First-principles data

Calculations on TiRu₂IrO₈ (space group P2/m) (+1.6% uniaxial strain along [100]) with r²SCAN+rVV10 yield a DOS within ~0.4 eV of E_F of 0.544 states/eV per atom.

Calculations on Ba₂LaSbO₆ (space group C2/m) with GGA-PBE yield a theoretical E_gap of 4.07 eV.